Relaxed structures from a DFT study of interstitial H near the interface of amorphous ZrO2 on amorphous Al2O3

They can include metastable forms and reference structures, such as a clean host or a free molecule. Learned potentials proposed many of the starting structures, and made any amorphous part.

A periodic cell (Al52HO158Zr40, charge -1), relaxed in r2SCAN:
251
Lattice="11 0 0 0 11 0 0 0 23.5601" pbc="T T T"
Al 1.468 1.687 0.033
Al 3.33 7.168 0.032
Zr 0.008 6.569 0.139
O 0.742 4.517 0.16
Zr 4.753 2.267 0.4
O 3.771 5.464 0.526
O 7.178 7.25 0.513
Zr 1.272 9.384 0.538
O 9.652 3.054 0.561
O 2.377 0.196 0.676
Zr 8.212 1.722 0.808
O 9.078 10.856 0.865
O 10.191 8.302 1.093
Zr 8.02 8.962 1.068
Zr 4.326 10.021 1.115
O 1.713 7.412 1.258
O 4.428 7.837 1.376
O 7.42 4.982 1.605
O 0.928 1.98 1.716
O 6.439 9.991 1.772
Zr 5.298 5.866 1.938
O 4.395 1.194 2.021
O 5.058 3.725 1.959
O 10.138 5.829 2.133
Zr 0.03 3.835 2.198
O 7.092 1.569 2.569
O 0.999 9.653 2.594
Zr 2.232 0.652 2.886
Zr 2.816 8.141 3.036
O 1.631 4.377 3.094
Zr 10.599 8.062 3.111
O 8.513 9.041 3.118
O 3.584 10.083 3.056
O 3.865 6.277 3.334
Zr 8.304 5.341 3.358
O 6.652 6.708 3.405
Zr 5.233 2.485 3.556
O 9.519 3.609 3.611
Zr 7.306 10.747 3.64
O 1.145 7.05 3.956
O 9.093 0.727 4.166
O 3.359 1.746 4.185
O 6.949 3.892 4.208
O 9.335 6.981 4.421
O 1.037 0.802 4.516
O 5.982 9.463 4.479
O 4.435 4.06 4.613
Zr 2.664 5.177 4.587
Zr 7.43 7.917 4.921
Zr 8.37 2.495 4.992
O 10.83 8.999 5.031
O 6.5 1.366 5.094
O 3.313 8.388 5.216
Zr 10.42 10.886 5.523
O 8.353 9.756 5.622
O 1.862 3.489 5.668
O 7.495 5.963 5.739
Zr 2.372 1.495 6.031
Zr 5.81 4.758 5.986
Zr 10.908 7.176 6.057
Zr 4.661 9.41 6.119
O 1.594 5.974 6.204
O 4.14 0.418 6.292
O 10.032 1.982 6.275
O 10.184 5.205 6.301
O 4.156 5.92 6.498
O 7.704 3.446 6.699
O 6.473 8.294 6.696
O 1.311 10.924 6.821
O 4.828 3.238 7.149
Zr 0.741 4.169 7.201
Zr 5.738 1.402 7.425
Zr 8.478 5.247 7.541
O 1.06 8.115 7.485
O 7.763 0.822 7.642
Zr 7.769 9.697 7.58
O 9.908 10.479 7.564
Zr 2.858 6.938 7.694
O 9.321 7.359 7.651
O 1.566 2.373 7.927
O 6.415 5.274 8.001
O 3.731 8.767 8.011
O 5.805 10.371 7.962
Zr 9.523 1.638 8.247
O 9.99 3.751 8.428
Zr 0.73 9.905 8.449
O 1.521 5.479 8.567
O 3.953 1.03 8.88
Zr 5.055 4.22 9.008
O 6.14 2.425 9.21
O 4.079 6.073 9.435
O 10.99 0.777 9.521
O 8.397 9.329 9.503
O 8.593 5.606 9.574
Zr 4.298 10.08 9.551
Zr 2.221 1.794 9.792
O 3.189 3.66 9.803
O 2.173 10.451 9.85
Zr 9.466 7.478 9.89
O 8.906 2.192 10.127
O 0.051 8.74 10.06
O 5.787 8.52 10.165
O 2.282 7.432 10.305
Zr 2.095 5.357 10.508
O 0.8 3.714 10.641
Zr 9.598 4.072 10.607
O 5.823 10.983 10.703
Zr 5.606 1.921 11.113
O 5.591 4.074 11.055
O 10.663 6.085 11.081
Zr 4.475 7.291 11.075
Zr 7.278 9.635 11.186
Zr 10.169 0.862 11.463
O 3.691 1.607 11.463
O 3.68 9.143 11.465
O 8.454 7.864 11.589
Zr 1.559 8.977 11.568
O 1.27 1.445 11.773
O 8.204 0.362 11.94
O 8.243 4.482 12.14
O 3.254 5.925 12.202
O 6.172 6.587 12.201
O 10.16 2.741 12.276
Al 6.52 4.857 12.266
O 10.925 10.114 12.302
Al 0.869 3.183 12.369
Al 2.723 1.226 12.922
O 6.452 2.121 12.946
Al 10.779 6.3 12.857
O 1.137 7.472 13.028
Al 7.558 7.366 13.11
O 0.69 4.802 13.194
O 6.971 9.116 13.167
O 2.099 10.467 13.393
Al 8.096 1.352 13.518
O 2.217 2.911 13.54
O 9.114 6.335 13.682
O 4.223 0.647 13.844
Al 2.744 6.596 13.797
O 9.803 0.748 13.855
O 6.622 4.645 14.029
Al 8.407 4.565 14.114
O 3.549 8.19 14.132
Al 0.304 10.674 14.054
Al 5.606 1.531 14.414
Al 3.564 10.008 14.424
O 8.634 2.834 14.455
O 7.019 0.472 14.719
O 4.385 5.877 14.652
Al 1.538 4.072 14.841
Al 6.851 9.702 14.838
O 6.775 7.321 14.892
O 0.849 1.191 15.062
Al 10.214 2.122 15.074
O 1.959 5.815 15.241
Al 4.91 7.543 15.17
Al 5.405 4.63 15.287
O 5.178 9.491 15.426
O 10.806 9.64 15.403
O 5.213 2.844 15.535
O 10.834 3.824 15.463
O 8.228 9.173 15.814
O 8.431 5.204 15.949
O 3.01 10.741 15.954
Al 8.199 7.303 16.064
Al 2.161 1.298 16.234
O 2.387 3.153 16.168
O 9.973 7.079 16.381
O 9.629 1.209 16.478
Al 9.322 10.412 16.534
Al 10.239 5.173 16.587
Al 0.046 8.455 16.693
O 4.305 7.37 16.836
O 5.849 4.876 17.041
Al 2.261 6.241 16.98
Al 4.318 10.286 17.166
O 5.229 0.749 17.333
Al 5.483 2.414 17.299
O 1.615 7.909 17.33
O 7.235 2.823 17.51
Al 7.635 4.623 17.47
O 0.713 5.483 17.506
O 7.34 7.154 17.639
Al 8.5 1.635 17.725
O 10.347 9.713 17.83
O 7.997 10.961 17.776
O 2.394 1.509 17.952
Al 2.521 3.357 17.96
O 3.185 5.158 18.049
Al 5.603 7.625 17.981
O 9.588 4.309 18.068
O 5.537 9.354 18.187
O 2.954 10.067 18.401
O 4.382 3.137 18.56
Al 4.891 4.964 18.615
Al 2.108 8.649 18.869
Al 6.914 10.192 18.893
O 1.151 3.532 19.122
Al 0.134 5.035 19.182
O 7.622 5.085 19.198
O 9.169 1.991 19.281
O 5.305 6.572 19.327
Al 8.015 6.908 19.4
Al 2.654 0.499 19.472
Al 10.639 10.354 19.478
O 9.759 6.723 19.556
O 7.723 8.804 19.644
Al 8.825 3.788 19.728
O 0.647 8.946 19.841
O 0.835 0.593 19.894
O 1.139 6.205 20.12
O 3.052 7.904 20.119
O 6.683 0.405 20.229
Al 0.969 2.349 20.431
O 5.327 4.426 20.409
O 2.729 2.014 20.47
Al 10.973 7.475 20.546
Al 3.97 3.212 20.59
Al 8.264 1.232 20.666
O 10.276 4.121 20.736
O 9.425 10.742 20.663
O 3.723 10.648 20.751
O 7.774 3.004 20.912
Al 2.695 6.307 20.976
Al 5.718 6.065 21.145
O 7.273 6.924 21.11
O 2.978 4.527 21.34
Al 7.251 8.659 21.349
Al 3.96 8.873 21.336
Al 5.272 0.256 21.44
O 5.072 2.228 21.599
O 5.663 9.352 21.567
Al 6.404 3.449 21.811
H 0.605 10.949 21.833
O 4.337 6.948 21.896
O 0.523 2.408 22.184
O 10.881 7.897 22.23
O 8.448 1.112 22.415
Al 9.415 10.643 22.538
Al 10.356 3.825 22.592
O 6.389 5.057 22.552
O 1.957 6.373 22.62
O 8.317 9.256 22.571
O 0.245 10.849 22.736
O 3.091 8.92 22.94
O 9.389 5.409 22.95
Al 2.508 4.608 23.119
O 5.077 0.335 23.218
O 6.681 2.709 23.478
O 2.861 2.853 23.463
Al 7.731 5.671 23.535

A periodic cell (Al52HO158Zr40, net moment 1 μB), relaxed in r2SCAN:
251
Lattice="11 0 0 0 11 0 0 0 23.5601" pbc="T T T"
O 0.719 4.569 0.132
Al 3.281 7.192 0.088
Zr 0.014 6.64 0.169
Zr 4.616 2.216 0.42
O 9.637 3.114 0.544
O 3.684 5.465 0.545
O 7.176 7.301 0.457
O 2.387 0.288 0.587
Zr 1.217 9.55 0.634
Zr 8.139 1.832 0.849
O 10.166 8.377 1.029
Zr 8.075 8.964 1.066
Zr 4.542 9.983 1.052
O 1.731 7.575 1.362
O 4.433 7.77 1.426
O 8.647 10.982 1.388
O 7.409 5.009 1.595
O 0.866 1.99 1.685
O 6.363 9.842 1.801
Zr 5.322 5.792 1.884
O 4.425 1.049 2.029
O 4.97 3.669 1.985
O 10.215 5.931 2.106
Zr 0.008 3.866 2.155
O 7.014 1.645 2.629
O 0.701 9.88 2.59
O 3.231 9.853 2.595
Zr 2.11 0.672 2.808
O 1.616 4.352 3.099
Zr 10.625 8.091 3.093
O 8.534 8.965 3.129
Zr 2.961 7.919 3.258
Zr 8.274 5.369 3.397
O 3.934 6.141 3.386
O 6.642 6.733 3.369
Zr 7.447 10.796 3.516
Zr 5.223 2.408 3.586
O 9.499 3.647 3.568
O 1.231 7.086 3.974
O 3.34 1.614 4.14
O 9.125 0.775 4.181
O 6.938 3.94 4.211
O 9.376 6.967 4.413
O 1.014 0.822 4.518
O 6.038 9.565 4.458
Zr 2.668 5.003 4.644
O 4.416 3.924 4.702
Zr 7.454 7.961 4.877
Zr 8.377 2.527 5.014
O 10.863 8.968 5.038
O 6.53 1.427 5.144
O 3.422 8.447 5.144
Zr 10.436 10.868 5.518
O 8.419 9.762 5.611
O 1.832 3.411 5.675
O 7.506 5.993 5.706
Zr 2.378 1.432 6.025
Zr 5.819 4.77 5.994
Zr 10.909 7.151 6.077
O 1.599 5.92 6.2
Zr 4.779 9.457 6.161
O 4.189 0.429 6.292
O 10.037 1.993 6.291
O 10.181 5.176 6.3
O 4.152 5.934 6.453
O 7.695 3.474 6.706
O 6.519 8.324 6.671
O 1.335 10.873 6.795
O 4.851 3.26 7.193
Zr 0.727 4.136 7.229
Zr 5.781 1.435 7.44
Zr 8.481 5.261 7.546
O 1.103 8.093 7.475
O 9.363 7.344 7.648
Zr 7.829 9.72 7.576
O 9.942 10.473 7.567
O 7.803 0.829 7.672
Zr 2.871 6.912 7.719
O 1.556 2.333 7.934
O 5.841 10.377 7.938
O 6.415 5.308 7.986
O 3.765 8.756 7.979
Zr 9.573 1.629 8.268
O 9.994 3.754 8.442
Zr 0.756 9.883 8.461
O 1.522 5.46 8.573
O 3.983 1.027 8.88
Zr 5.084 4.224 9.036
O 6.182 2.436 9.231
O 4.092 6.071 9.429
O 0.011 0.743 9.538
O 8.412 9.313 9.497
Zr 4.319 10.072 9.546
O 8.594 5.605 9.577
Zr 2.246 1.787 9.8
O 3.206 3.659 9.795
O 2.2 10.442 9.834
Zr 9.478 7.467 9.907
O 8.942 2.181 10.14
O 0.07 8.726 10.056
O 5.798 8.517 10.159
O 2.298 7.426 10.293
Zr 2.106 5.348 10.521
O 0.815 3.705 10.642
Zr 9.605 4.069 10.626
O 5.841 10.977 10.685
Zr 5.629 1.91 11.129
O 5.586 4.064 11.078
O 10.669 6.076 11.087
Zr 4.488 7.292 11.08
Zr 7.292 9.632 11.188
Zr 10.182 0.862 11.48
O 3.711 1.6 11.465
O 3.691 9.141 11.461
O 8.47 7.864 11.598
Zr 1.571 8.97 11.581
O 1.29 1.44 11.774
O 8.211 0.359 11.944
O 8.238 4.464 12.142
O 3.269 5.927 12.202
O 6.184 6.584 12.201
O 10.179 2.745 12.293
Al 6.519 4.853 12.28
O 10.94 10.109 12.303
Al 0.889 3.178 12.374
Al 2.74 1.221 12.926
Al 10.788 6.293 12.866
O 6.459 2.111 12.96
O 1.146 7.47 13.024
Al 7.567 7.363 13.116
O 0.723 4.806 13.185
O 6.976 9.115 13.165
O 2.11 10.463 13.397
Al 8.1 1.339 13.532
O 2.23 2.902 13.549
O 9.119 6.317 13.674
O 4.237 0.637 13.846
Al 2.758 6.59 13.804
O 9.811 0.742 13.861
O 6.618 4.637 14.038
Al 8.405 4.553 14.12
O 3.56 8.189 14.13
Al 0.317 10.672 14.062
Al 5.613 1.523 14.43
Al 3.573 10.005 14.43
O 8.63 2.822 14.467
O 7.025 0.461 14.731
O 4.387 5.877 14.66
Al 1.537 4.075 14.842
Al 6.857 9.69 14.843
O 6.779 7.329 14.891
O 0.855 1.188 15.074
Al 10.217 2.117 15.083
O 1.96 5.819 15.245
Al 4.911 7.541 15.181
Al 5.397 4.621 15.294
O 10.823 3.829 15.438
O 5.185 9.485 15.445
O 10.815 9.636 15.402
O 5.198 2.834 15.547
O 8.232 9.175 15.827
O 8.411 5.208 15.947
O 3.023 10.742 15.958
Al 8.192 7.305 16.076
Al 2.179 1.302 16.234
O 2.377 3.163 16.176
O 9.974 7.065 16.35
O 9.64 1.212 16.501
Al 9.324 10.412 16.546
Al 10.217 5.167 16.572
Al 0.043 8.438 16.676
O 4.287 7.379 16.845
O 5.837 4.874 17.047
Al 2.247 6.221 16.991
Al 4.335 10.284 17.168
Al 5.472 2.409 17.314
O 5.248 0.741 17.358
O 1.593 7.882 17.363
O 7.221 2.807 17.501
Al 7.627 4.593 17.457
O 0.704 5.429 17.488
O 7.303 7.181 17.639
Al 8.506 1.647 17.747
O 10.347 9.682 17.826
O 8.022 10.964 17.813
O 2.477 1.515 17.943
Al 2.527 3.357 17.965
O 9.545 4.27 18.044
Al 5.576 7.639 17.991
O 3.182 5.157 18.076
O 5.546 9.362 18.221
O 2.968 10.053 18.402
O 4.396 3.15 18.598
Al 4.903 4.97 18.639
Al 2.114 8.65 18.879
Al 6.932 10.195 18.921
O 1.131 3.479 19.12
Al 0.104 4.951 19.14
O 7.552 5.069 19.184
O 9.104 2.045 19.327
O 9.688 6.679 19.313
O 5.302 6.59 19.352
Al 7.946 6.906 19.378
Al 10.663 10.359 19.445
Al 2.682 0.492 19.46
O 7.736 8.811 19.697
O 0.854 0.588 19.766
Al 8.761 3.823 19.755
O 0.626 8.924 19.852
O 1.109 6.177 20.059
O 3.018 7.93 20.175
O 6.695 0.415 20.268
Al 10.882 7.396 20.275
Al 0.962 2.271 20.404
O 2.718 1.996 20.49
O 5.288 4.451 20.474
Al 3.928 3.227 20.612
O 9.441 10.805 20.607
Al 8.236 1.292 20.722
O 10.209 4.234 20.713
O 3.748 10.632 20.762
O 7.759 3.051 21.022
Al 2.634 6.334 20.988
O 7.278 6.918 21.133
Al 5.687 6.096 21.186
Al 5.28 0.266 21.437
O 2.917 4.56 21.357
Al 7.288 8.661 21.413
Al 3.966 8.873 21.397
O 5.027 2.228 21.616
O 5.684 9.338 21.644
Al 6.335 3.476 21.868
O 4.3 6.971 21.938
O 10.402 7.723 21.927
O 0.416 2.416 22.114
H 10.926 8.509 22.188
Al 9.511 10.707 22.375
O 8.482 1.107 22.495
Al 10.319 3.889 22.556
O 6.338 5.093 22.616
O 1.884 6.499 22.624
O 8.358 9.387 22.611
O 9.385 5.467 22.962
Al 2.461 4.592 23.123
O 3.172 8.977 23.085
O 0.098 10.855 23.073
O 5.153 0.33 23.219
O 2.756 2.835 23.441
Al 1.296 1.593 23.506
O 6.553 2.715 23.525
Al 7.733 5.716 23.518

A periodic cell (Al52HO158Zr40, charge +1), relaxed in r2SCAN:
251
Lattice="11 0 0 0 11 0 0 0 23.5601" pbc="T T T"
Al 1.502 1.897 0.051
Al 3.29 7.245 0.099
O 0.747 4.518 0.162
Zr 10.964 6.526 0.195
Zr 4.769 2.256 0.408
O 2.215 0.347 0.537
O 7.135 7.239 0.529
O 9.676 3.079 0.64
O 3.709 5.543 0.595
Zr 1.214 9.593 0.565
Zr 8.22 1.748 0.797
O 8.959 10.868 0.877
O 10.143 8.257 1.035
Zr 8.075 8.933 1.044
Zr 4.602 10.007 1.074
O 1.695 7.64 1.296
O 4.454 7.837 1.438
O 7.426 4.984 1.617
O 0.986 2.104 1.762
O 6.455 9.937 1.796
Zr 5.366 5.843 1.881
O 4.404 1.059 1.985
O 5.047 3.678 1.973
O 10.212 5.863 2.113
Zr 0.027 3.888 2.266
O 7.054 1.529 2.53
O 0.655 9.96 2.491
O 3.211 9.879 2.553
Zr 2.127 0.69 2.828
O 1.639 4.447 3.144
Zr 10.626 8.148 3.092
O 8.551 9.043 3.108
Zr 2.977 7.942 3.261
Zr 8.276 5.351 3.413
O 3.963 6.173 3.391
O 6.664 6.742 3.374
Zr 5.26 2.401 3.561
O 9.537 3.665 3.669
Zr 7.382 10.776 3.67
O 1.225 7.161 3.938
O 9.136 0.775 4.153
O 3.391 1.595 4.152
O 6.953 3.89 4.205
O 9.379 6.99 4.388
O 1.039 0.829 4.523
O 5.993 9.497 4.469
O 4.451 3.904 4.691
Zr 2.735 5.018 4.689
Zr 7.461 7.936 4.896
Zr 8.402 2.517 5.035
O 10.847 8.999 5.031
O 6.558 1.359 5.066
O 3.405 8.465 5.138
Zr 10.443 10.893 5.522
O 8.37 9.794 5.594
O 1.869 3.411 5.683
O 7.516 5.962 5.685
Zr 2.406 1.428 6.048
Zr 5.832 4.737 6.009
Zr 10.902 7.163 6.079
O 1.594 5.937 6.186
Zr 4.766 9.425 6.21
O 4.204 0.402 6.313
O 10.046 1.986 6.298
O 10.184 5.19 6.306
O 4.143 5.908 6.447
O 7.693 3.461 6.711
O 6.529 8.297 6.684
O 1.335 10.877 6.799
O 4.856 3.235 7.201
Zr 0.726 4.125 7.221
Zr 5.754 1.406 7.521
O 1.093 8.092 7.477
Zr 8.487 5.255 7.551
O 9.34 7.362 7.623
Zr 7.828 9.706 7.592
O 9.931 10.469 7.557
O 7.786 0.822 7.674
Zr 2.849 6.897 7.741
O 1.561 2.327 7.934
O 6.413 5.294 7.982
O 3.754 8.736 7.991
O 5.842 10.339 7.969
Zr 9.559 1.624 8.285
O 9.988 3.745 8.436
Zr 0.745 9.886 8.471
O 1.518 5.436 8.566
O 3.99 1.014 8.89
Zr 5.079 4.218 9.053
O 6.177 2.428 9.264
O 4.091 6.059 9.431
O 10.997 0.737 9.539
O 8.404 9.314 9.508
O 8.593 5.607 9.57
Zr 4.306 10.055 9.579
Zr 2.227 1.785 9.819
O 3.203 3.647 9.794
O 2.191 10.445 9.835
Zr 9.465 7.465 9.922
O 8.931 2.176 10.142
O 0.061 8.719 10.052
O 5.785 8.51 10.173
O 2.284 7.41 10.27
Zr 2.094 5.337 10.528
O 0.815 3.686 10.643
Zr 9.594 4.064 10.637
O 5.82 10.97 10.706
O 5.565 4.057 11.093
O 10.657 6.063 11.09
Zr 4.482 7.274 11.091
Zr 5.602 1.903 11.163
Zr 7.279 9.628 11.206
Zr 10.164 0.855 11.497
O 3.682 1.587 11.473
O 3.67 9.121 11.463
O 8.461 7.855 11.605
Zr 1.55 8.953 11.593
O 1.27 1.428 11.784
O 8.188 0.359 11.948
O 8.225 4.457 12.139
O 3.25 5.916 12.196
O 6.174 6.573 12.203
O 10.167 2.747 12.291
Al 6.506 4.841 12.294
O 10.925 10.094 12.303
Al 0.879 3.17 12.383
Al 2.717 1.206 12.944
Al 10.772 6.279 12.872
O 6.437 2.102 12.98
O 1.129 7.458 13.017
Al 7.554 7.35 13.127
O 0.716 4.799 13.187
O 6.965 9.103 13.17
O 2.09 10.444 13.406
Al 8.081 1.327 13.545
O 2.217 2.892 13.558
O 9.106 6.303 13.682
O 4.219 0.618 13.849
O 9.805 0.739 13.843
Al 2.742 6.571 13.805
O 6.608 4.621 14.049
Al 8.395 4.542 14.137
O 3.538 8.171 14.124
Al 0.3 10.656 14.072
Al 5.591 1.501 14.448
Al 3.557 9.987 14.445
O 8.62 2.81 14.465
O 4.372 5.856 14.641
O 7.008 0.444 14.739
Al 1.527 4.067 14.855
O 6.76 7.308 14.889
Al 6.832 9.672 14.852
O 0.839 1.177 15.076
Al 10.206 2.108 15.082
O 1.95 5.812 15.25
Al 4.89 7.523 15.174
Al 5.371 4.599 15.293
O 10.811 3.823 15.448
O 5.159 9.46 15.439
O 10.788 9.621 15.409
O 5.176 2.814 15.558
O 8.208 9.152 15.831
O 8.405 5.186 15.958
O 3 10.739 15.969
Al 8.17 7.292 16.081
O 2.363 3.153 16.185
Al 2.149 1.297 16.252
O 9.947 7.059 16.38
O 9.609 1.188 16.476
Al 9.3 10.391 16.55
Al 10.215 5.167 16.586
Al 0.017 8.437 16.7
O 4.243 7.331 16.835
O 5.801 4.852 17.049
Al 2.267 6.241 16.992
Al 4.274 10.299 17.206
Al 5.453 2.403 17.329
O 5.23 0.731 17.384
O 1.577 7.892 17.367
O 7.21 2.804 17.498
Al 7.588 4.596 17.454
O 0.707 5.451 17.494
O 7.262 7.136 17.627
Al 8.477 1.621 17.717
O 10.318 9.685 17.843
O 7.974 10.947 17.786
O 2.434 1.514 17.963
Al 2.505 3.356 17.975
Al 5.535 7.617 17.984
O 9.571 4.285 18.077
O 3.161 5.149 18.091
O 5.476 9.34 18.206
O 2.906 10.071 18.433
O 4.37 3.135 18.615
Al 4.873 4.955 18.645
Al 2.05 8.664 18.892
Al 6.869 10.188 18.883
O 1.126 3.49 19.134
Al 0.107 4.958 19.135
O 7.545 5.05 19.179
O 9.126 1.999 19.279
O 5.261 6.581 19.357
O 9.654 6.652 19.42
Al 7.909 6.874 19.376
Al 2.597 0.513 19.493
Al 10.595 10.355 19.495
O 7.638 8.767 19.638
Al 8.774 3.779 19.722
O 0.774 0.612 19.803
O 0.567 8.91 19.861
O 1.064 6.158 20.118
O 6.644 0.399 20.244
O 2.961 7.937 20.188
Al 0.883 2.303 20.44
Al 10.856 7.396 20.359
O 2.655 2.018 20.531
O 5.258 4.447 20.477
Al 3.886 3.23 20.63
O 9.316 10.728 20.614
Al 8.226 1.248 20.651
O 10.234 4.059 20.762
O 3.682 10.661 20.78
O 7.686 3.008 20.889
Al 2.602 6.343 21.002
O 7.23 6.893 21.14
Al 5.637 6.092 21.191
Al 7.188 8.642 21.338
Al 5.241 0.266 21.412
O 2.911 4.585 21.385
Al 3.9 8.907 21.383
O 5.002 2.238 21.639
O 5.61 9.341 21.604
Al 6.336 3.475 21.799
O 4.263 6.989 21.952
O 10.525 7.694 22.055
O 0.461 2.338 22.231
H 10.669 8.675 22.242
O 8.583 1.217 22.394
Al 9.368 10.644 22.472
Al 10.32 3.786 22.607
O 6.303 5.065 22.622
O 8.218 9.29 22.568
O 1.875 6.492 22.672
O 0.025 10.118 22.684
O 9.375 5.385 22.986
O 3.154 9.022 23.096
O 5.163 0.326 23.208
Al 2.507 4.684 23.152
O 6.675 2.706 23.461
O 2.916 2.96 23.493
Al 7.706 5.671 23.523
